{"compound": "first intermediate in the aqueous cleavage of the Si-O bond of SiH(OH)2-OSiH3 (a cluster model of hydrogen silsesquioxane) by HF with H3O⁺", "system": "3 further explicit waters, etchant at 1 mol/L, its parts already together, associative path; at this point: adduct", "method": "ωB97M-V/SMD//B3LYP-D4", "Si-O Wiberg bond order (bond to the leaving group)": 0.51, "intrinsic atomic orbital charge on the central Si [e]": 1.69, "intrinsic atomic orbital charge on the leaving O [e]": -0.99, "Si-F Wiberg bond order (new bond)": 0.48}